GGA-PBEsol run on Ge1 Si1 Ti2 [C2/m] finished: average DOS within approximately ±0.4 eV of the Fermi level = 0.630 states/eV per atom